Task: estimate the DFT-PBEsol result for a (100) slab of Ta3Mo (Pmma) (4.6-Å-thick slab).
Answer: vacuum work function 4.6 eV

Q: What does DFT (LDA) give for a film, in (111) orientation, of platinum (ca. 9 Å thick)?
A: The vacuum work function is 6.0 eV.

Task: estimate the DFT (r2SCAN) result for the (110) surface of Cs2HgF6 (Fm-3m) (12.8 Å film).
Answer: vacuum work function 7.5 eV

Q: What does DFT (r2SCAN) give for the (110) surface of MgGa5 (C2/m) (3.7 Å film)?
A: The vacuum work function is 4.4 eV.

Task: estimate the HISS result for a (110) slab of Ta5Pd (P4/mmm) (4.6-Å-thick slab).
Answer: vacuum work function 4.8 eV

Task: estimate the vdW-DF-cx result for a (110) slab of PdAu4Ag4 (I4/mmm) (12.2-Å-thick slab).
Answer: vacuum work function 4.8 eV

Q: What does BLYP give for the (010) surface of Fe2Pt3 (Fdd2) (12.9 Å film) (remark: doubtful: the cells may differ in a second way, such as a distortion that only some of them made, so their differences needn't come from the stated change)?
A: The vacuum work function is 4.0 eV.

Q: What does vdW-DF3-opt2 give for a (001) slab of V3SiC (Pnma) (22.2-Å-thick slab)?
A: The vacuum work function is 4.5 eV.